DFT results

compound	functional	remark	Nb-N distance in the transition state (breaking bond) [Å]	magnitude of the transition state's imaginary frequency (rigid slab) [cm-1]	net Bader charge on the adsorbate in the transition state [e]	zero-point correction to the forward barrier [eV]
decomposition of surface-bound Nb(CH₃NCH₂) to Nb* and CH₃NCH₂* on Si-terminated NbSi₂ (10-12)	rev-vdW-DF2	the surface itself rearranges	2.58	189	-0.48	-0.03